First-principles data

formula & space group & case & functional & remark & result \\
\hline
cubic BAs & F-43m & interstitial Na, in the growth that favours it most, with chemical potentials relative to the elements of -1.34 eV for Na & r2SCAN with HSE06 band edges & a lower state may be missing; not checked against measurements & defect formation energy of the +1 charge state for E$_F$ at the valence band edge 4.42 eV; ΔH$_f$ (E$_F$ = E$_{VBM}$ + E$_g$/2) 5.34 eV \\
P21/c monoclinic phase of HfO$_2$ with Ba dopants at 3.12% of cation sites and charge-neutralizing O vacancies at 1.56% of sites & - & polar-phase (111) in-plane lattice, ε$_∥$ = -1%, this phase in its lowest-energy epitaxial orientation, single quasirandom Hf$_{31}$BaO$_{63}$ supercell & HSE06 on r2SCAN+rVV10 geometries & not checked against measurements & top of the occupied states relative to that of the polar orthorhombic Pca2_1 film, anion-aligned 0.00 eV; conduction band minimum relative to that of the polar Pca21 film (aligned at the anions) 0.08 eV \\
missing O atom near the interface of amorphous Al$_2$O$_3$ with amorphous InGa$_3$Zn$_2$O$_8$ & - & a-Al$_2$O$_3$ side, 0.7 Å from interface 1, site with 3 Al nearest neighbors & TASK & one site in one model; shallow levels aren't counted; a lower structure may be missing & only stable charge state within the gap of amorphous InGa$_3$Zn$_2$O$_8$ 2 e \\
hydroxylated monoclinic ZrO$_2$($\bar{1}$11) with 4.5 bridging OH nm⁻² & - & bis(tert-butylimido)bis(dimethylamido)molybdenum adsorbed, lateral cell area: 1.33 nm² & transition-state theory on ωB97M-V//r2SCAN+rVV10 & not checked against measurements; includes a rearrangement of the surface & Arrhenius activation energy for molecular desorption (250 °C) 2.34 eV; log10 of the first-order rate constant for molecular desorption in s⁻¹ at 150 °C -3.4; log10 of the first-order rate constant for molecular desorption in s⁻¹ at 250 °C 2.0; log10 of the first-order rate constant for molecular desorption in s⁻¹ at 350 °C 5.6; log10 of the first-order rate constant for molecular desorption in s⁻¹ at 450 °C 8.2 \\
gas-phase reaction Ta(NEt)(NH2)3 → Ta(NEt)(NH2)2 + NH2 & - & - & a collision-limit estimate on r2SCAN-D4//PBE0-D3(BJ) & not checked against measurements & log₁₀ of the upper-bound high-pressure-limit rate coefficient in s⁻¹ at 200 °C -27.0; log₁₀ of the upper-bound high-pressure-limit rate coefficient in s⁻¹ at 300 °C -19.2; log₁₀ of the upper-bound high-pressure-limit rate coefficient in s⁻¹ at 400 °C -13.8 \\
parallel-stacked WS$_2$-on-MoS$_2$ heterobilayer in the AbA CaC configuration & - & sites lettered from the bottom, anions in capitals, strained to a common lattice, in an applied vertical field D/ε0, positive upward, atoms held fixed, steps are vacuum above minus below, without the applied field's own drop & r2SCAN+rVV10 & not checked against measurements & Δφ (D/ε$_0$ = 2 V/nm) 2126.8 mV \\
amorphous In-Ga-Zn-O (In:Ga:Zn = 1:1:4) & - & nearest metal to an H on metal at an O vacancy holding one H (charge +1) & HSE06 ΔSCF on r2SCAN geometries & not checked against measurements; a learned potential made the glass; some sites include a lasting rearrangement of the glass & dispersion (1 s.d.) of gallium 2p core-level shifts among the 5 such sites occupied by gallium 0.20 eV; dispersion (1 s.d.) of zinc 2p core-level shifts among the 6 such sites occupied by zinc 0.16 eV \\
cubic indium monophosphide & No. 216 & Co$_{\mathrm{In}}$ defect, 1 × 10^20 defects per cm^3, each with charge -1 and 3 unpaired electrons, no phonon scattering by free carriers & r2SCAN + T-matrix and Boltzmann transport & this method missed its lab check on dopants that give free carriers; the defect's scattering is probably a little low; leaves out scattering by the defect's spin or reorientation & lattice thermal conductivity at 300 K with defect scattering from force-constant changes only 44.6 W/m-K \\
wurtzite zinc monoxide & No. 186 & Sc$_{\mathrm{Zn}}$ defect, defect charge +1, conc. 1E20 cm-3, w/o free-carrier scattering, directional avg. & r2SCAN + T-matrix and Boltzmann transport & this method missed its lab check on dopants that give free carriers & κ$_L$ (300 K, defect mass perturbation only) 46.7 W/m-K \\
underdense amorphous InGaZnO$_4$ of density 4.75 g/cm³ & - & Ga atom (bonded to 4 O; 3.75 Å from the defect) at interstitial H (charge +1; as a hydroxyl; nearest metals Zn at 2.4 Å, In at 2.5 Å, Zn at 2.6 Å, Ga at 3.3 Å and Ga at 3.7 Å) & r²SCAN & such values missed their lab check; a learned potential made the glass & NQCC C_Q for Ga-71 13.3 MHz; EFG tensor asymmetry 0.36 \\
the gas-phase ion-pair formation e⁻ + Co(SiCl3)(CO)2 → Co(CO)2⁺ + SiCl3⁻ + e⁻ & - & - & ωB97M-V//ωB97X-D3(BJ) & not checked against measurements; a ground state's spin is unsure & thermochemical threshold E$_{th}$(0 K) 5.93 eV \\
gas-phase dissociative ionization e⁻ + THF → C4H7O (SMILES [CH]1CCCO1) + H⁺ + 2 e⁻ & - & parent molecule: tetrahydrofuran & PBE0-D3(BJ)//ωB97X-D3(BJ) & - & thermochemical threshold E$_{th}$(0 K) 17.40 eV \\